First-principles data

- the gas-phase dissociative ionization e⁻ + MoOF → MoF + O⁺ + 2 e⁻: CCSD(T)//ωB97X-D3(BJ) (remark: not checked against measurements; a large triples correction) thermodynamic threshold (T = 0 K) 20.12 eV
- bare W(110), (cyclopentadienyl)tris(dimethylamido)hafnium adsorbed on a full inhibitor layer of acetic acid (bound by AcOH → C2H3O2* + ½ H2; 7.4 per nm²), less one molecule per cell,, 1.48 nm² cell, gas at 10 Pa: transition-state theory on optB88-vdW//r2SCAN+rVV10 (remark: not checked against measurements; with estimated vibrations) log10 of the equilibrium site occupancy (fraction of sites) by the intact molecule at 250 °C, neglecting reactions -9.7
- titanium disilicide (Fddd, no. 70), interstitial fluorine diffusion, a shortest and c longest, fastest direction ∥ [100], F2 pressure of 1 bar, dilute-solution approximation, neglecting compound formation: r2SCAN+rVV10 + harmonic transition-state theory on rescaled r2SCAN geometries and vibrations (remark: not checked against measurements; beyond the dilute limit, so only a formal value) base-10 logarithm of the permeability in atoms per meter per second at 100 °C 16.0
- clean Ge0.875Sn0.125(001)-2×1, strained to the lattice of Ge (−1.9%), reaction BH3(g) → BH2* + H* (dissociative adsorption) at the two atoms of one dimer (bare Ge and bare Ge), 2.56 nm² cell: rev-vdW-DF2//r2SCAN+rVV10 (remark: not checked against measurements; one random arrangement of the alloy; other bonds change too) energy change on going from the separated reactants to the product -1.14 eV
- the reaction Ru(Me-amd)* + H* → Ru* + HMe-amd* on Ru(0001), HMe-amd: N,N'-dimethylacetamidine, Me-amd: N,N'-dimethylacetamidinate: harmonic transition-state theory on rev-vdW-DF2 (remark: this method missed its lab check on barriers; the saddle is only one stage's, and another may be higher; DFT didn't follow the whole path) log10 of the forward reaction rate per site in s⁻¹ at unit coverages and 200 °C -1.7, log10 of the forward reaction rate per site in s⁻¹ at unit coverages and 300 °C 0.9, log10 of the forward reaction rate per site in s⁻¹ at unit coverages and 400 °C 2.7, log10 of the reverse rate constant in s⁻¹ at 300 °C, per site at unit coverages 3.6
- ionizing collision of an electron with a free HfCl2Br2 molecule producing HfCl2Br + Br⁺ + 2e: CCSD(T)//ωB97X-D3(BJ) (remark: not checked against measurements) thermodynamic threshold (T = 0 K) 16.18 eV
- Au (Fm-3m), free-standing 3.1 nm thick (100) film, 15 atomic layers, 300 K, current along [001]: RPBE on rescaled r2SCAN geometries (remark: not checked against measurements) ballistic-limit G/W (chemical potential shift Δμ = -0.2 eV) 32.4 G₀/nm, ballistic-limit G/W (chemical potential shift Δμ = -0.1 eV) 32.9 G₀/nm, ballistic-limit G/W (chemical potential shift Δμ = +0.1 eV) 33.0 G₀/nm, ballistic-limit G/W (chemical potential shift Δμ = +0.2 eV) 33.3 G₀/nm
- Si(100)-(2×1), with one F on each dimer atom, etch step (*Si)2(*SiF)SiF + HCl(g) → (*Si)2SiClF + *SiHF (HCl breaking the Si-Si dimer bond), 1.18 nm² cell: transition-state theory on r2SCAN+rVV10 (remark: this method missed its lab check on barriers) common logarithm of the rate in s⁻¹ per empty site for crossing the barrier from the gas at 1 Torr and 25 °C -15.7, common logarithm of the rate in s⁻¹ per empty site for crossing the barrier from the gas at 1 Torr and 250 °C -7.8, common logarithm of the rate in s⁻¹ per empty site for crossing the barrier from the gas at 1 Torr and 600 °C -3.4, log10 of the rate constant in s⁻¹ for reaction from the adsorbed state at 25 °C -9.9, log10 of the rate constant in s⁻¹ for reaction from the adsorbed state at 250 °C -0.7
- MeOH adsorbed on fluorinated bixbyite Y2O3(111), with 3.1 bridging F per nm², coverage 0.52 × 10¹⁴ cm⁻², molecular state: ωB97M-V//r2SCAN+rVV10 (remark: not checked against measurements) adsorption energy (negative if bound) -1.17 eV
- elementary step *SiCl2 → *SiCl + *Cl on the Ni/Si-terminated (010) facet of NiSi in the cell setting with b < a < c: harmonic transition-state theory on optB88-vdW//rev-vdW-DF2 (remark: the same calculation in rev-vdW-DF2 missed its lab check on barriers; the surface itself rearranges) 200 °C forward rate constant, log10(k/s⁻¹) 8.3, 300 °C forward rate constant, log10(k/s⁻¹) 9.1, 400 °C forward rate constant, log10(k/s⁻¹) 9.6, log10 of the reverse rate constant in s⁻¹ at 300 °C, per site at unit coverages 6.0, log10 of the reaction probability per incident gas molecule at 300 °C 0.0
- polar orthorhombic (Pca21) Hf0.5Zr0.5O2 with Gd on 6.25% of the cation sites and compensating vacancies on 1.56% of the O sites, (111) film, 0% biaxial strain, Hf15Zr15Gd2O63 SQS cell, single domain, axis 1 = long axis, axis 3 ∥ P (fluorite reference): LDA (remark: not checked against measurements) elastic stiffness constant C44 85 GPa, elastic stiffness constant C55 84 GPa, elastic stiffness constant C66 120 GPa
- HfO2/SiO2 on Si(001), O atom (bonded to 2 Si at 1.64 to 1.68 Å with an angle of 126°; 2.7 Å from the defect's centre; 1.8 Å into the amorphous SiO2 from the SiO2/HfO2 interface nearest the channel's lower face) at an O vacancy (charge 0; 1.3 Å into the amorphous SiO2 from the Si/SiO2 interface at the channel's lower face) in a stack: r2SCAN ΔSCF on HSE06 geometries (remark: atoms' shifts narrowly missed their lab check; one small model of the interface) O 1s BE shift vs. the same atom without the defect -0.44 eV
- aqueous [Pt(OH)4]²⁻ ion, square-planar geometry, singlet state: B3LYP-D4/C-PCM with no outer waters Pt–OH distance 2.050 angstrom
- α-quartz silica (P3_221, no. 154), complex of silicon-site arsenic and silicon-site boron, charge state -1, total spin 1/2, approximate point group C1: HSE06 (remark: this charge is never the stable one) net spin magnetization summed over all As sites 0.37 electrons, net spin magnetization summed over all B sites 0.00 electrons, net spin magnetization summed over all O sites 0.62 electrons, net spin magnetization summed over all Si sites 0.01 electrons
- dissociation of an isolated RhF5 molecule into RhF4 and F⁻ upon capture of a free electron: PBE0-D3(BJ)//ωB97X-D3(BJ) (remark: not checked against measurements) thermodynamic threshold (T = 0 K) -1.78 eV
- amorphous TiO2 with 4.1 OH/nm², reaction O-H* + Ru(tmm)(CO)3 → O-Ru(CO)3(tmm·H)* (Ru(tmm)(CO)3 = tricarbonyl(trimethylenemethane)ruthenium) at a full inhibitor layer of aniline (bound by aniline + OH* → C6H6N* + H2O; 2.7 per nm²), slab cell with a surface area of 1.46 nm²: r2SCAN+rVV10 (remark: an unconfirmed saddle; one patch of a glass that a learned potential made) TS bond length of the reacting H–C pair 1.60 angstrom, TS bond length of the reacting Ru–O pair 2.19 angstrom, TS bond length of the reacting O–H pair 1.11 angstrom, TS bond length of the reacting Ru–C pair 3.58 angstrom
- La- and Nb-codoped o-ZrO2 (Pca2₁), La at 6.25% and Nb at 6.25% of the cation sublattice, (001) film, +2% biaxial strain, Zr28La2Nb2O64 SQS cell, single domain, axis 1 = long axis, axis 3 ∥ P (fluorite reference): r2SCAN (remark: not checked against measurements) elastic stiffness constant C44 66 GPa, elastic stiffness constant C55 28 GPa, elastic stiffness constant C66 71 GPa
- Ir(111) with a terrace Cl density of 1.0 per nm², etch step *Ir + *Cl → IrCl(g) (the Ir is an adatom, and takes Cl from the terrace), A = 1.02 nm² per surface cell: r2SCAN+rVV10 (remark: not checked against measurements; the saddle may be that of another motion) energy barrier 0.16 eV, reverse activation barrier relative to the adsorbed products 0.53 eV
- interfacial S in the Ru(0001)/Ti-TiN(111) coincidence interface (Ti-terminated TiN), interfacial solute density of one atom per 1.01 nm², 16:13 surface cells in coincidence at 13.9°, TiN side strained by 0.3% and 0.3%: PBEsol (remark: the same calculation in r2SCAN missed its lab check; an idealized interface, with no sites tried inside the TiN; the conductor would break within itself first) Rice-Wang embrittlement energy per solute atom, signed negative for embrittlers and positive for cohesion enhancers, solute ending up on the Ru fracture surface -2.68 eV
- bare amorphous Al2O3 surface, reaction Al* + 3 HCOOH(g) → Al vacancy holding 3 H + Al(HCOO)3(g) at a top Al atom (originally bonded to 3 O), A = 1.11 nm² per surface cell: rev-vdW-DF2//r2SCAN+rVV10 (remark: r2SCAN+rVV10 missed its lab check on which materials etch; one patch of a glass that a learned potential made) ΔE_rxn per atom removed (overall reaction) -2.59 eV
- aluminum nitride, aluminum-site cobalt, global-minimum configuration found for each charge state: DD-r2SCAN (remark: not checked against measurements) trap level Et − Ev (1+/0) 0.99 eV, linear pressure coefficient of ε(+1/0) − E_VBM 5 meV/GPa, pressure coefficient of EC − ε(+1/0) 39 meV/GPa
- amorphous phase of In-Ga-Zn-O with 2:1:2 cation stoichiometry, O atom (bonded to 2 In, 1 Ga and 1 Zn; 2.75 Å from the defect) at an O vacancy (charge 0; the missing O was bonded to 1 In and 2 Ga; nearest metals Ga at 1.6 Å, Ga at 1.6 Å, In at 2.7 Å, Ga at 3.2 Å and Zn at 3.3 Å): r2SCAN (remark: such values missed their lab check; a learned potential made the glass) ¹⁷O quadrupolar coupling constant C_Q -1.93 MHz, quadrupolar asymmetry parameter ηQ 0.84
- H interstitial near the amorphous HfO2/amorphous In3GaZn2O8 interface, 1.7 Å into the amorphous HfO2 from interface 1, bonded to 1 O in charge +1 and to 1 In + 1 Zn in charge -1, EF at the VBM of amorphous In3GaZn2O8, vs. H2 molecules: HSE06 (remark: one site in one model; its depth differs with its charge; not checked against measurements) E_f (q = -1) 2.99 eV
- the transition state of the gas-phase oxidative addition Co(CH2CHCH2)(CO)2 + SiH4 → CoH(CH2CHCH2)(SiH3)(CO)2, singlet path: ωB97X-D3(BJ) breaking silicon–hydrogen bond distance 1.72 angstrom, Mayer bond order of the breaking Si–H bond 0.45, forming Co–Si bond length 2.34 angstrom, Mayer bond order (MBO) of the Co–Si bond being formed 0.63, forming Co–H bond length 1.51 angstrom, Mayer bond order (MBO) of the Co–H bond being formed 0.47